First-principles data

At the DFT (r2SCAN) level, Mg₄HfSiO₈ [F-43m, #216] shows a hole eff. mass (directional harmonic avg.) of 2.747 m0. At the LAK level, B₂NP [P-4m2, #115] ((001) in-plane biaxial strain of +2.4%) shows a me* of 0.37 m0. At the hybrid DFT (HSE06) level, ScMo₅ [C2/m, #12] (pressurized to 12 GPa) shows a calculated bandgap energy of 0.00 eV. At the DFT (PBEsol) level, Sc₆Sn₂SiTe₃ [C2/m, #12] (pressurized to 0.5 GPa) (remark: without LO-TO splitting) shows an ω_max(Γ) of 308 cm⁻¹. At the hybrid DFT (HSE06) level, ZnHgSSe [Cc, #9] shows a hole eff. mass (directional harmonic avg.) of 0.238 m0 and a formation energy referenced to the I-42d phases of Hg₂SSe and Zn₂SSe of 4.857 meV atom⁻¹. At the TM level, K₂MgSiS₄ [I-42m, #121] shows a cell volume per atom of 22.6 Å³/atom. At the DFT (r2SCAN) level, InAl₄NAs₄ [R3m, #160] shows a formation energy per atom of -0.52 eV atom⁻¹. At the DFT (r2SCAN) level, YLaSi2 [Amm2] (on the lattice of CaLaSi2) shows a density of states N(E) averaged over approximately EF ± 0.2 eV of 0.656 states/eV per atom, an average vF of 3.291 10⁵ m/s, a directionally averaged bare plasma frequency of 3.118 eV and a mean ρ0 × λ over crystal directions of 20.52 10⁻¹⁶ Ω m². According to DFT (PBEsol), TaMo2 [Cmcm] (on the lattice of WMo2) has an electron-phonon resistivity at 300 K of 4.6 μΩ cm. According to rMS-RPBEl, InGa₅Sb₆ [R3, #146] ((0001) in-plane biaxial strain of -2%) has a cell volume per atom of 29.5 Å³/atom. At the rVV10 level, SiTe2 [Ibam] (+1.5% biaxial strain in the (001) plane) shows a cell volume per atom of 35.6 Å³/atom. According to SevenNet-0 (machine-learned potential), Ag₂ZnF₄ [I-4, #82] has a cell volume per atom of 21.5 Å³/atom. At the hybrid DFT (HSE06) level, Ta2MnRu [Fm-3m] shows a K0 of 269 GPa. According to PET-OMAD-S (machine-learned potential), SrAg5 [F-43m] (remark: without LO-TO splitting) has an ω_max(Γ) of 226 cm⁻¹. According to DFT (PBEsol), BaNa2HfSe3S [Cm] has a cell volume per atom of 26.5 Å³/atom. At the DFT (PBEsol) level, Ba3STe2 [I4/mmm] (remark: without LO-TO splitting) shows an ω_max(Γ) of 182 cm⁻¹. According to N12, Na₂MgSiSe₄ [I-42m, #121] has a cell volume per atom of 22.7 Å³/atom. At the DFT (PBEsol) level, Mg₈Cu₂AlZn [P422, #89] (uniaxial [001] strain of -0.5%) shows a lowest zone-center optical phonon frequency (negative if imaginary) of 99.42 cm⁻¹. At the r2SCANh level, YMoN₃ [Pmc2₁, #26] shows a calculated smallest valence-to-conduction band gap at the same k-point of 2.557 eV. At the hybrid DFT (HSE06) level, MgZrRu₄ [F-43m, #216] (+3% equibiaxial strain in (001), other strain components zero) shows a calculated bandgap energy of 0.00 eV. According to r2SCAN+rVV10, Mo2NiGa [F-43m] (remark: doubtful: a missing or small moment may come from starting with too little spin, or none) has a density of states N(E) averaged over approximately EF ± 0.2 eV of 0.879 states/eV per atom and an average vF of 2.856 10⁵ m/s. According to hybrid DFT (HSE06), ZrNbVN3 [P6322] has a cell volume per atom of 10.8 Å³/atom. According to DFT (PBEsol), L12 FePt₃ (uniaxial [110] strain of -1.5%) (remark: not the ground state) has a net spin moment of 1.07 μB per atom. As measured, unstrained FePt3 (disordered, Fm-3m) has a saturation moment per atom of 1 μB (disordered by plastic deformation, 24.9 at.% Fe). At the DFT (PBEsol) level, Ca3BPO3 [P63/mmc] shows a lowest zone-center optical phonon frequency (negative if imaginary) of 80.92 cm⁻¹, a mean high-frequency relative permittivity of 5.072, a Tr(κL)/3 at room temperature of 2.960 W/(m K), an in-plane (⊥ c) lattice thermal conductivity at room temperature of 2.777 W/(m K), a c-axis phonon thermal conductivity κph at room temperature of 3.326 W/(m K) and an orientation-averaged phonon thermal conductivity at room temperature for isotopically pure material of 2.998 W/(m K).